Computed values

Sn3Si7 (R3m)
functional: MS-B86bl
heat of formation: 0.16 eV per atom

rhombohedral intermetallic La₂CuZn (R3m)
functional: optPBE-vdW
heat of formation: -0.20 eV per atom

tetragonal calcium rhodium gallium nitride Ca₂RhGaN (P4/mmm)
functional: PET-OMat-S (machine-learned potential)
heat of formation: -0.58 eV per atom

orthorhombic potassium platinum telluride K₂PtTe₂ (Cmc2₁)
functional: LDA
remark: doubtful: it includes the strain energy of another functional's geometry
heat of formation: -0.78 eV per atom

trigonal In₄NP₂Sb (P3m1)
functional: HSE06
heat of formation: 0.02 eV per atom

hexagonal C₂SSc₄Zn (P6̄m2)
functional: optPBE-vdW
remark: doubtful: it includes the strain energy of another functional's geometry
heat of formation: -0.96 eV per atom

rhombohedral calcium lanthanum zirconium oxide CaLaZr₂O₆ (R32)
functional: WC
remark: doubtful: it includes the strain energy of another functional's geometry
heat of formation: -3.31 eV per atom

Ca2MgO3 (P-3m1)
functional: r2SCAN
heat of formation: -3.06 eV per atom

La2IBr5 (Cm)
functional: rVV10
heat of formation: -2.26 eV per atom

cubic CHfN₃Ti₃ (Pm3̄m)
functional: HSE06
remark: doubtful: it includes the strain energy of another functional's geometry
heat of formation: -1.69 eV per atom

tetragonal lanthanum nickel indium carbide La₂NiInC (P4/mmm)
functional: PBEsol
heat of formation: -0.27 eV per atom

hexagonal intermetallic BaAgSn (P6₃/mmc)
functional: SOGGA
heat of formation: -0.46 eV per atom